* Co (P6_3/mmc), unsupported (0001) film with a thickness of 0.99 nm, made, 5 ML thick: PBEsol (remark: not checked against measurements) excess energy over the bulk crystal (0 K) 0.331 eV/atom, excess energy per nominal surface area (0 K) 2.54 J/m²